Computed values

Within PBEsol on HSE06+D3(BJ) geometries, an S vacancy (charge 0; 1.5 Å into the monolayer MoS2 from the interface; nearest its centre are S at 1.0 Å, Mo at 2.2 Å and S at 2.3 Å) in a stack of single-layer MoS$_{2}$ with an amorphous SiO$_{2}$ overlayer (remark: atoms' shifts narrowly missed their lab check; one small model of the interface; includes a wider rearrangement of the stack; atoms move off their sites) is found to have a defect-induced S 2p core-level binding-energy shift without final-state effects, for an individual atom 3.2 Å from the defect centre of 0.10 eV, a defect-induced Mo 3d core-level binding-energy shift without final-state effects, for an individual atom 3.2 Å from the defect centre of -0.05 eV, a defect-induced S 2p core-level binding-energy shift without final-state effects, for an individual atom 3.4 Å from the defect centre of 0.06 eV, a defect-induced initial-state S 2p binding-energy shift averaged over 2 atoms 3.9 Å from the defect center of -0.01 eV, a defect-induced initial-state S 2p binding-energy shift averaged over 2 atoms 4.1 Å from the defect center of 0.06 eV and a defect-induced Mo 3d core-level binding-energy shift without final-state effects, for an individual atom 4.4 Å from the defect centre of -0.04 eV.